crystal & symmetry & case & method & result \\
\hline
Ca6SeSTe4 & C2/m & on the lattice of Sr6SeSTe4 & DFT (r2SCAN) & static dielectric constant κ 21.6 \\
AuGaSn & F-43m & - & DFT (r2SCAN) & bulk modulus B 79 GPa \\